Within r²SCAN, Ru_Al in ordered In0.25Al0.75P (P-43m) (ordered alloy) (remark: this charge state isn't settled) is found to have a closest ruthenium–phosphorus distance, charge state -1 of 2.33 Å, a ruthenium displacement from the lattice site in the -1 charge state of 0.00 Å, a closest ruthenium–phosphorus distance, charge state -2 of 2.35 Å and a ruthenium displacement from the lattice site in the -2 charge state of 0.01 Å.